First-principles data

Compound, Space group, System, Functional, V/N [Å³/atom]
PbSi3Ge4, R3m, -1.5% biaxial strain in the (0001) plane, r2SCAN, 23
CuTaO3, R-3, -, MACE-MPA-0 (machine-learned potential), 12